Calculated properties

Q: What does DFT-r2SCAN give for VPd9Sn2 (#123)?
A: The density of states within about 0.4 eV of the Fermi energy is 0.475 states/eV per atom, the spin polarisation near the Fermi level is 35.41 % and the maximum spin magnetic moment on a single atom is 1.628 μB.

Task: estimate the DFT-HSE06 result for the (010) surface plane of RbO2F2 (#12) (8.8-Å-thick slab).
Answer: electron affinity 5.25 eV